First-principles data

compound	symmetry	system	functional	remark	result
AlN	-	Sr(Al), charge +1, spin 1, about Cs symmetry, nucleus: Al with 4 N at 1.87 to 1.90 Å, 4.5 Å from the atom with the most spin, mean of 2 alike	PBEsol on HSE06 geometries	-	quadrupole coupling constant C_Q(²⁷Al) -2.01 MHz; local spin population from Voronoi analysis 0.006 electrons
α-Al2O3	R-3c	Cl on O's site next to La on Al's site, charge 0, spin 1/2, about C1 symmetry, nucleus: Al with 5 O at 1.79 to 1.95 Å and 1 Cl at 2.25 Å, 3.4 Å from the atom with the most spin	DD-PBE0 on HSE06 geometries	this charge is never the stable one; the sign means little, as η is near 1	quadrupole coupling constant C_Q(²⁷Al) -3.53 MHz